Calculated properties

Formula; System; Functional; Remark; Ru 3d5/2 BE (vs. EF, one-point calibration to experiment) [eV]; Binding energy offset of the ruthenium 3d5/2 photoemission peak from the substrate's own peak [eV]
Ru(0001) slab with an ordered (2×2) overlayer of O adatoms in threefold hcp positions (¼ monolayer); "surface Ru atom (bonded to O and 9 Ru, and to C and S of the adsorbate; 1.1 Å below the adsorbate-free surface's top heavy atom) beside intact adsorbed COS, coverage = 0.99/nm2"; PBEsol ΔSCF on r2SCAN+rVV10 geometries; "its lab check passed, but had no case like this; partly dissociated, with a bond stretched by over 18%; at best metastable, as a reacted form is lower"; 280.19; 0.20